Task: estimate the MACE-MPA-0 (machine-learned potential) result for AuCuBi2O2Se2 (P-4m2).
Answer: cell volume per atom 18.7 Å3/atom

Q: What does r2SCANh give for GeCl2F3I (Cmce) (at 0.5 GPa)?
A: The computed band gap is 2.58 eV.

Task: estimate the DFT (r2SCAN) result for AgCu2AsSO3 (Cm).
Answer: cell volume per atom 14.2 Å3/atom

Task: estimate the DFT (PBEsol) result for Ti2TaVN2 (P4mm) (-1.5% biaxial strain in the (100) plane).
Answer: D(E) averaged from about 0.2 eV below to about 0.2 eV above EF 0.460 states/eV per atom, E_strained − E_unstrained 7.404 meV per atom and mean in-plane stress (negative in compression) -6.538 GPa

Task: estimate the HSE12s+SOC result for tetragonal TiIr (-2.4% uniaxial strain along [001]) (remark: doubtful).
Answer: E_strained − E_unstrained 8.189 meV per atom

Task: estimate the DFT (r2SCAN) result for ZnN6 (C2).
Answer: hole eff. mass (directional harmonic avg.) 1.709 m_e and median energy of optical excitations 6.212 eV

Task: estimate the DD-RSH-CAM+SOC result for Ag2Zn2AlGaTe6 (P1).
Answer: computed smallest direct gap 1.239 eV

Task: estimate the DFT (LDA) result for AgSb2F12 (P-1) (-1.6% biaxial strain in the (001) plane) (remark: doubtful: the average over energy may be far from the value at the Fermi level itself, and can even change the other way).
Answer: D(E) averaged from about 0.4 eV below to about 0.4 eV above EF 0.261 states/eV per atom

Q: What does DFT (PBEsol) give for Sn2TiO4 (P4_2/mbc) (+4.5% biaxial strain in the (001) plane)?
A: The me* is 0.98 m_e.

Task: estimate the DFT (PBEsol) result for Mg3Cd2S2Te3 (Cm).
Answer: me* 0.16 m_e

Task: estimate the DFT (r2SCAN) result for Sr4MgO5 (I4/mmm).
Answer: computed smallest direct gap 3.632 eV

Task: estimate the DFT (PBEsol) result for CsAuHgO2 (Cmme).
Answer: computed smallest direct gap 1.060 eV

Q: What does HSEsol give for TiCoPtZn (F-43m) (on the lattice of TiCoNiZn)?
A: The elastic stiffness coefficient c44 is 193.8 GPa, the largest single-site spin moment (m_max) is 1.482 Bohr magnetons, the Poisson's ratio (Voigt–Reuss–Hill average) is 0.349, the longitudinal sound velocity vl (polycrystalline) is 6.233 km/s, the S-wave velocity of the polycrystalline material is 3.003 km/s and the Debye temperature derived from elastic moduli is 442.4 K.

Q: What does DFT (PBEsol) give for GaIn3AlN5 (R3m)?
A: The ΔHf is -0.31 eV/atom.

Task: estimate the rVV10 result for LaTa2Si2C (P4/mmm).
Answer: D(E) averaged from about 0.2 eV below to about 0.2 eV above EF 0.572 states/eV per atom

Task: estimate the DFT (PBEsol) result for Cu4Hg2SiGeS4Se4 (P1) (-0.8% biaxial strain in the (010) plane).
Answer: cell volume per atom 20.6 Å3/atom

Task: estimate the MACE-MPA-0 (machine-learned potential) result for Zn3CdHfO6 (R3m).
Answer: cell volume per atom 13.5 Å3/atom

Q: What does DFT (LDA) give for TaMo2Se6 (Cm)?
A: The D(E) averaged from about 0.2 eV below to about 0.2 eV above EF is 0.399 states/eV per atom.

Q: What does DFT (r2SCAN) give for InGaAl3Sb5 (Cm) (+1.6% biaxial strain in the (001) plane, other dimensions held)?
A: The computed smallest direct gap is 0.878 eV.

Task: estimate the DFT (r2SCAN) result for Cr2VNb2N5 (P-1) (P-1 order).
Answer: net magnetic moment μ 0.70 μB per atom

Q: What does hybrid DFT (HSE06) give for CuAgTlAlS4 (I-4)?
A: The length of lattice vector a is 5.680 Å, the lattice parameter c is 10.82 Å, the density is 5.054 g/cm^3 and the mean NN distance is 2.345 Å.

Task: estimate the TPSS result for WRh4Al3 (I4/mmm) (remark: doubtful: it includes the strain energy of another functional's geometry).
Answer: ΔHf -0.65 eV/atom

Task: estimate the SevenNet-0 (machine-learned potential) result for CrPt2 (Cmcm) (remark: without LO-TO splitting).
Answer: highest optical phonon frequency at Γ 184 1/cm

Task: estimate the DFT (r2SCAN) result for Y5Si2O12 (C2/m).
Answer: average distance from the Si site to its 6 nearest neighbors 1.813 Å

Task: estimate the r2SCAN+rVV10 result for Ni2Ag2In5Bi (P3m1).
Answer: D(E) averaged from about 0.2 eV below to about 0.2 eV above EF 0.453 states/eV per atom

Task: estimate the PBEsol+DMFT result for NbPt (Pmma) (+4.5% shear strain between [001] and [100]).
Answer: largest local d moment surviving at long times in the paramagnet 0.170 Bohr magnetons, largest instantaneous d-shell moment m_inst 1.743 Bohr magnetons and quasiparticle mass enhancement factor m*/mb 1.122

As measured, Pb3Sb2O8 (phase not stated) has a density of 6.58 g/cm³ (293 K).
Q: What does r2SCAN+rVV10 give for Pb3Sb2O8 (C2/m)?
A: The density is 7.944 g/cm^3, the mean NN distance is 2.028 Å, the length of lattice vector a is 10.99 Å, the lattice constant b is 6.461 Å, the lattice parameter c is 7.977 Å and the lattice parameter β (conventional cell) is 132.9 deg.

Q: What does r2SCAN+D3(BJ) give for Y2CBrCl (P1)?
A: The ΔHf is -1.81 eV/atom.

Q: What does MGGAC give for CuAlSSe (I212121) (+3% biaxial strain in the (010) plane)?
A: The computed smallest direct gap is 2.194 eV.

Task: estimate the hybrid DFT (HSE06) result for Sr2Bi2O7 (C2/m).
Answer: average distance from the Bi site to its 4 nearest neighbors 1.997 Å

Q: What does MACE-MPA-0 (machine-learned potential) give for Zn7Se6Te (R3m)?
A: The Hill shear modulus is 24.20 GPa, the aggregate Young's modulus Y (VRH) is 63.13 GPa, the elastic stiffness coefficient c11 is 92.48 GPa, the elastic stiffness coefficient c12 is 37.13 GPa, the elastic stiffness coefficient c13 is 30.75 GPa and the elastic stiffness coefficient c33 is 102.2 GPa.

Q: What does rev-vdW-DF2 give for Mg3Sn2ZnO6 (P4mm) (at 6 GPa)?
A: The me* is 0.29 m_e.